Simulation summary

formula; symmetry; case; experimental value; functional; result
hafnium nitride; P63/mmc, No. 194; -1.6% uniaxial strain parallel to [0001]; -; PET-MAD-S 1.6 (machine-learned potential); lowest optical phonon at the zone centre (negative if imaginary) 136.5 cm⁻¹
Mn2B; I4/mcm; -; Mn2B (phase not stated): band gap 0 eV (a metal, no gap); PBEsol; computed band gap 0.00 eV